| Compound | Symmetry | Case | Functional | Result |
|---|---|---|---|---|
| Al4Ba | I4/mmm | - | DFT (PBE) | lowest optical phonon at the zone centre (negative if imaginary) 75.18 cm⁻¹ |
| InSbSe2Te | R3m | - | PBE+D3(BJ) | lowest optical phonon at the zone centre (negative if imaginary) 47.77 cm⁻¹ |
| SiGe5 | I-4m2 | at 4.5 GPa | DFT (LDA) | lowest optical phonon at the zone centre (negative if imaginary) 73.54 cm⁻¹ |
| CdSnSeTe | P4/mmm | - | DFT (PBEsol) | lowest optical phonon at the zone centre (negative if imaginary) -41.47 cm⁻¹ |
| Ag8YRb | C2/m | - | DFT (PBE) | lowest optical phonon at the zone centre (negative if imaginary) 17.74 cm⁻¹ |
| CdPbS2 | Pmmn | - | DFT (PBEsol) | lowest optical phonon at the zone centre (negative if imaginary) -40.82 cm⁻¹; mean electronic relative permittivity 13.00; long-wavelength refractive index (mean over directions) 3.605 |
| BaBiO2Cl | Cmcm | +2% biaxial strain in the (001) plane, other dimensions held | PET-OMat-S (machine-learned potential) | lowest optical phonon at the zone centre (negative if imaginary) 31.76 cm⁻¹ |
| SnCdSTe | R3m | - | PET-OMat-S (machine-learned potential) | lowest optical phonon at the zone centre (negative if imaginary) 58.18 cm⁻¹ |